Computed values

compound	space group	method	modulus of elasticity in shear [GPa]	Young's modulus [GPa]	Poisson's ratio	density [g cm⁻³]	K [GPa]	universal anisotropy index A^U	expt.
hexagonal LaRh6Bi4	P-6m2, hexagonal	DFT (r2SCAN)	28.2	79.3	0.40	12	139	0.25	-
cubic PbTe	Pm-3m, cubic	r²SCAN+rVV10	12.8	35.3	0.37	8.95	46.5	0.09	bulk modulus 38.1 GPa (8-coordinate, high-pressure phase); PbTe (Fm-3m): shear modulus 22.6 GPa, Poisson's ratio 0.28 (300 K, from measured sound speeds, ultrasonic pulse-echo), density 8.2379 g/cm³ (single crystal, 303.2 K); PbTe (cubic, Fm-3m): Young's modulus 56 GPa (polycrystal, 293 K)
monoclinic GaTeS3	P2_1/c, monoclinic	r²SCAN+rVV10	14.4	35.5	0.23	3.88	22.0	0.77	-
orthorhombic MgPdGa2	Cmcm, orthorhombic	DFT (r2SCAN)	28.3	77.0	0.36	6.63	92.9	2.0	-
hexagonal SrPt3Ga2	P6/mmm, hexagonal	DFT (r2SCAN)	69.5	179	0.29	12.2	140	0.08	-
trigonal Mg4In7Al	P-3m1, trigonal	DFT (r2SCAN)	12.5	34.5	0.38	5.47	45.3	0.91	-
tetragonal Cs2PdH4	P4_2/mnm, tetragonal	r²SCAN+rVV10	4.9	13.1	0.34	3.80	13.7	0.35	-
triclinic Te2O3F2	P-1, triclinic	r²SCAN+rVV10	24.8	59.8	0.21	5.71	33.2	0.85	-